First-principles data

Within PBEsol on r²SCAN geometries, Na in solid solution in NbN [P-6m2, hexagonal] (chemical potentials bounded by the elemental phases or spontaneous vacancy formation, competing compounds not considered) (remark: not checked against measurements; a structure wasn't relaxed in its final electronic state) is found to have a Nb-rich equilibrium activation enthalpy of interstitial diffusion, with its most stable site as the zero of energy of 8.43 eV and a N-rich equilibrium activation enthalpy of interstitial diffusion, with its most stable site as the zero of energy of 11.10 eV.

Dissolved Sb in Mo2C [Pbcn] (rich limits set by the pure elements or spontaneous vacancies, ignoring other compounds) was studied in RPBE on r²SCAN geometries (remark: not checked against measurements), where its Mo-rich equilibrium activation enthalpy of interstitial diffusion, with its most stable site as the zero of energy equals 4.25 eV and its C-rich equilibrium activation enthalpy of interstitial diffusion, with its most stable site as the zero of energy equals 4.52 eV.

Fe in solid solution in Zr [P6_3/mmc, hexagonal] was studied in DFT (r2SCAN) (remark: this method missed its lab check), where its equilibrium activation energy for diffusion by the interstitial mechanism, relative to its most stable site equals 0.84 eV.

Ge in solid solution in IrSi [Pnma, orthorhombic] (chemical potentials bounded by the elemental phases or spontaneous vacancy formation, competing compounds not considered) was studied in RPBE on r²SCAN geometries (remark: not checked against measurements; a lower, disordered structure isn't counted; this route is in doubt), where its Ir-rich equilibrium activation enthalpy of interstitial diffusion, with its most stable site as the zero of energy equals 3.85 eV and its Si-rich equilibrium activation enthalpy of interstitial diffusion, with its most stable site as the zero of energy equals 2.69 eV.

Within optB86b-vdW on r²SCAN geometries, dissolved V in NiSi [Pnma] (rich limits set by the pure elements or spontaneous vacancies, ignoring other compounds) (remark: not checked against measurements) is found to have a Ni-rich equilibrium activation enthalpy of interstitial diffusion, with its most stable site as the zero of energy of 3.49 eV and a Si-rich equilibrium activation enthalpy of interstitial diffusion, with its most stable site as the zero of energy of 4.04 eV.

Within PBEsol on r²SCAN geometries, Be in solid solution in TaN [P-62m, hexagonal] (chemical potentials bounded by the elemental phases or spontaneous vacancy formation, competing compounds not considered) (remark: not checked against measurements; may not be converged with the cell's size; this route is in doubt) is found to have a Ta-rich equilibrium activation enthalpy of interstitial diffusion, with its most stable site as the zero of energy of 3.54 eV and a N-rich equilibrium activation enthalpy of interstitial diffusion, with its most stable site as the zero of energy of 6.23 eV.